nitrogen dangling bond with two N–Si back bonds near the interface between SiO2 and Si3N4, 2.9 Å into the amorphous Si3N4 from interface 2 / TASK (remark: one site in one model; the same calculation in HSE06 missed its lab check) / trap energy ET − EV for the 0/-1 transition, with respect to the a-Si3N4 valence band 0.69 eV